DFT results

Crystal & Space group & Theory & Remark & Formation enthalpy [eV atom⁻¹] \\
\hline
K2WOF4 & Cmcm & SCAN & doubtful: it includes the strain energy of another functional's geometry & -2.49 \\